Calculated properties

We ran DFT (PBE) on Al3InP4 (Amm2) and found that its lowest optical phonon frequency at Γ (imaginary shown as negative) is 67.95 cm-1 and its average high-frequency dielectric constant is 8.760. When rutile hafnium dioxide (P4<sub>2</sub>/mnm) (uniaxial strain ∥ [110]: +2%) is calculated with HSE03, the theoretical E<sub>gap</sub> is 5.2 eV. In experiments on unstrained HfO2 (monoclinic, P21/c), the band gap is 6.0 eV (approximate).